First-principles data

formula & symmetry & method & remark & result \\
\hline
Ca1 H6 Mg1 Rb2 & #225 & G0W0 with the Bethe-Salpeter equation (from r²SCAN) & - & computed G0W0+BSE optical gap 5.34 eV; G0W0-BSE energy of the first direct exciton 5.35 eV; computed excitonic binding energy entering the optical bandgap 0.74 eV \\
MgAl$_{2}$H$_{8}$ (magnesium alanate) & #3 & G0W0 with the Bethe-Salpeter equation (from r²SCAN) & estimated for the indirect exciton, with the direct one at 5.25 eV & computed G0W0+BSE optical gap 4.93 eV \\
Ag1 Br3 Ca1 & #164 & G0W0 with the Bethe-Salpeter equation (from r²SCAN) & - & computed G0W0+BSE optical gap 2.92 eV; G0W0-BSE energy of the first direct exciton 2.92 eV; computed excitonic binding energy entering the optical bandgap 0.80 eV \\
Li1 Na1 S1 & #62 & G0W0 with the Bethe-Salpeter equation (from r²SCAN) & - & computed G0W0+BSE optical gap 5.18 eV; G0W0-BSE energy of the first direct exciton 5.18 eV; computed excitonic binding energy entering the optical bandgap 0.36 eV \\
K$_{2}$HfCl$_{6}$ (potassium hexachlorohafnate) & #148 & G0W0 with the Bethe-Salpeter equation (from r²SCAN) & - & computed G0W0+BSE optical gap 5.33 eV; G0W0-BSE energy of the first direct exciton 5.33 eV; computed excitonic binding energy entering the optical bandgap 2.08 eV \\
Cl6 In3 Y1 & #4 & G0W0 with the Bethe-Salpeter equation (from r²SCAN) & - & computed G0W0+BSE optical gap 4.14 eV; G0W0-BSE energy of the first direct exciton 4.15 eV; computed excitonic binding energy entering the optical bandgap 0.58 eV \\
KAl9O14 & P21/c & G0W0 with the Bethe-Salpeter equation (from r²SCAN) & - & computed G0W0+BSE optical gap 6.81 eV; G0W0-BSE energy of the first direct exciton 6.83 eV; computed excitonic binding energy entering the optical bandgap 0.72 eV \\
Ba2 H6 Os1 & #225 & G0W0 with the Bethe-Salpeter equation (from r²SCAN) & estimated for the indirect exciton, with the direct one at 2.80 eV & computed G0W0+BSE optical gap 2.53 eV \\